Simulation summary

Within ensemble Monte Carlo (on r2SCAN's valleys corrected by HSE06), β-NaFeO2-type MgSiN2 (bands: hse06, direction: fastest, kelvin: 600, field: 100, length: 50) is found to have a mean velocity of electrons over their first 50 nm at 100 kV/cm and 600 K of 0.68 10⁷ cm/s and an electron mobility along the field by Monte Carlo at 600 K of 85 cm²/(V s).